Simulation summary

YWC2 (space group Pnma), holes by r2SCAN+SOC (remark: The undoped crystal's own electrons and holes change the coefficient by 10 μV/K or more up to 10²¹ per cm³ at 300 K, up to 10²¹ at 600 K and up to 10²¹ at 900 K, and the second set's often at heavier doping and lower temperature too. Those values, of which some even have their sign reversed, hang on the overlap, and on giving electrons and holes the same relaxation time. r2SCAN can close a real gap. HSE06 gives these bands no gap) => S at carrier concentration 1e+18 cm⁻³ and T = 900 K -4 uV/K, S at carrier concentration 1e+19 cm⁻³ and T = 900 K -4 uV/K, S at carrier concentration 1e+20 cm⁻³ and T = 900 K -4 uV/K, S at carrier concentration 1e+21 cm⁻³ and T = 900 K -4 uV/K
MnAu intermetallic (space group No. 123) by DFT (r2SCAN) => Au NQCC (absolute value) 75.3 MHz, Au NQR frequency ν_NQR (highest line) 37.7 MHz
rubidium thulium neptunium sulfide Rb3Tm3NpS8 (space group No. 166) by r2SCAN+rVV10 => size of the spin moment μS per neptunium atom with spin-orbit interaction, neglecting 4f moments 2.77 μ_B, net non-4f spin moment including spin–orbit interaction 2.87 μB per formula unit
Ag2GeTeS2 (space group No. 44) by GW (G0W0 from r2SCAN) => calculated minimum vertical gap between the valence and conduction bands 1.15 eV, calculated band gap including spin-orbit coupling 1.17 eV, calculated lowest direct energy gap with spin–orbit effects 1.17 eV
HgZn2O3 (space group Fdd2) by GW (G0W0 from HSE06) => calculated band gap 1.60 eV
ScHf4Co5 (space group P4/mmm) by r2SCAN+SOC => m_orb(Sc) for M ∥ c 0.001 μ_B
Ir2Ba2Si2B (space group No. 12) by DFT (r2SCAN) => Ir NQCC (absolute value) 178 MHz, Ir NQR frequency ν_NQR (highest line) 88.8 MHz
Li4SnOsO6 (space group C2) by DFT (r2SCAN) => net magnetization 0.17 μB per atom